DFT results

## MnIr3Ga4 (space group Im-3m)
r2SCAN meta-GGA results
remark: not the ground state
density: 13.56 g/cm3
nearest-neighbor distance averaged over all atoms: 2.626 Å
unit cell dimension a: 6.064 Å
mean distance d_avg of the 8 nearest atoms from the Mn site: 2.626 Å

## Zr2MoSiC4 (space group P3m1)
r2SCAN meta-GGA results
density: 5.254 g/cm3
nearest-neighbor distance averaged over all atoms: 2.012 Å
unit cell dimension a: 3.385 Å
cell length c: 11.29 Å
mean distance d_avg of the 4 nearest atoms from the Zr site: 2.162 Å

## CsIBr (space group Cm), Cm order with 25% unlike pairs
HSE06 hybrid DFT results
density: 3.456 g/cm3
nearest-neighbor distance averaged over all atoms: 3.139 Å
unit cell dimension a: 20.89 Å
cell length b: 7.170 Å
cell length c: 9.699 Å
conventional unit cell angle β: 116.0 °

## trigonal Be4CdS5 (space group P3m1)
HSE06 hybrid DFT results
density: 3.167 g/cm3
nearest-neighbor distance averaged over all atoms: 2.131 Å
unit cell dimension a: 3.536 Å
cell length c: 29.90 Å
mean distance d_avg of the 4 nearest atoms from the S site: 2.202 Å